Simulation summary

Si0.5Ge0.5(100)-(2×1), with one H on each dimer atom, etch step (*Ge)2(*SiH)GeF + HF(g) → (*Ge)(*SiH)GeF2 + *GeH (HF breaking the Ge-Ge back bond), 1.22 nm² cell; transition-state theory on r2SCAN+rVV10 (remark: this method missed its lab check on barriers; one random arrangement of the alloy); log10 of the rate of crossing the barrier in s⁻¹ (from the gas at 1 Torr, per free site, 25 °C) -15.2; log10 of the rate of crossing the barrier in s⁻¹ (from the gas at 1 Torr, per free site, 250 °C) -7.4; log10 of the rate of crossing the barrier in s⁻¹ (from the gas at 1 Torr, per free site, 600 °C) -3.2; log10 of the rate constant of crossing the barrier in s⁻¹ (from the adsorbed state, 25 °C) -14.1; log10 of the rate constant of crossing the barrier in s⁻¹ (from the adsorbed state, 250 °C) -2.7; log10 of the rate constant of crossing the barrier in s⁻¹ (from the adsorbed state, 600 °C) 3.4